DFT results

Task: estimate the PBE+D3(BJ) result for LiAu2 (Cmmm).
Answer: DOS near EF (about ±0.4 eV) 0.253 states/eV per atom

Task: estimate the DFT (LDA) result for Pt4SSe3Te4 (P3m1) (+2% uniaxial strain along [0001]).
Answer: DOS near EF (about ±0.4 eV) 0.357 states/eV per atom